Simulation summary

[r2SCAN on HSE06 geometries] wurtzite AlN [No. 186], substitutional As on the Al site, charge +1, spin 1/2, about Cs symmetry, nucleus: Al with 4 N at 1.87 to 1.89 Å, 1.88 Å from the atom with the most spin, mean of 2 alike (remark: this charge is never the stable one): e²qQ/h of ²⁷Al = -2.77 MHz, Voronoi atomic spin population ρ = 0.004 electrons
[DD-PBE0 on HSE06 geometries] alpha-Al2O3 [No. 167], O-O pair (O_i–O_i), charge +2, spin 1, about C1 symmetry, nucleus: Al with 6 O at 1.83 to 2.00 Å, 1.86 Å from the atom with the most spin: e²qQ/h of ²⁷Al = -2.83 MHz, Voronoi atomic spin population ρ = -0.006 electrons